1. Al$_3$Zn$_2$Ag$_7$ (No. 10): r2SCAN plasma frequency 6.24 eV, rms Fermi velocity 9.48 ×10⁵ m/s, resistivity times mean free path 13.1 ×10⁻¹⁶ Ω m², lowest plasma frequency 6.04 eV, highest plasma frequency 6.42 eV, resistivity times mean free path along best axis 11.4 ×10⁻¹⁶ Ω m²
2. AlZn$_2$Ag$_3$ (No. 123): r2SCAN plasma frequency 8.00 eV, rms Fermi velocity 13.7 ×10⁵ m/s, resistivity times mean free path 10.9 ×10⁻¹⁶ Ω m², lowest plasma frequency 7.57 eV, highest plasma frequency 8.21 eV, resistivity times mean free path along best axis 10.4 ×10⁻¹⁶ Ω m²
3. RhAuGe2 (R-3m): r2SCAN plasma frequency 3.04 eV, rms Fermi velocity 3.14 ×10⁵ m/s, resistivity times mean free path 18.8 ×10⁻¹⁶ Ω m², lowest plasma frequency 2.85 eV, highest plasma frequency 3.13 eV, resistivity times mean free path along best axis 17.9 ×10⁻¹⁶ Ω m²
4. Mn$_3$GeN (No. 140): r2SCAN plasma frequency 3.29 eV, rms Fermi velocity 3.72 ×10⁵ m/s, resistivity times mean free path 18.1 ×10⁻¹⁶ Ω m², lowest plasma frequency 2.98 eV, highest plasma frequency 3.84 eV, resistivity times mean free path along best axis 13.7 ×10⁻¹⁶ Ω m²
5. Y3Fe7Co2 (R-3m): r2SCAN plasma frequency 3.04 eV, rms Fermi velocity 3.13 ×10⁵ m/s, resistivity times mean free path 19.3 ×10⁻¹⁶ Ω m², lowest plasma frequency 2.29 eV, highest plasma frequency 3.35 eV, resistivity times mean free path along best axis 15.8 ×10⁻¹⁶ Ω m²
6. Mg$_2$Sc$_6$ON (No. 225): r2SCAN plasma frequency 2.16 eV, rms Fermi velocity 2.90 ×10⁵ m/s, resistivity times mean free path 31.1 ×10⁻¹⁶ Ω m²
7. Ag$_2$Y$_3$Si$_3$ (No. 63): r2SCAN plasma frequency 2.37 eV, rms Fermi velocity 4.46 ×10⁵ m/s, resistivity times mean free path 42.6 ×10⁻¹⁶ Ω m², lowest plasma frequency 1.75 eV, highest plasma frequency 2.80 eV, resistivity times mean free path along best axis 33.0 ×10⁻¹⁶ Ω m²
8. ZnMn$_2$C (No. 160): r2SCAN plasma frequency 3.35 eV, rms Fermi velocity 3.99 ×10⁵ m/s, resistivity times mean free path 18.5 ×10⁻¹⁶ Ω m², lowest plasma frequency 2.47 eV, highest plasma frequency 3.71 eV, resistivity times mean free path along best axis 15.4 ×10⁻¹⁶ Ω m²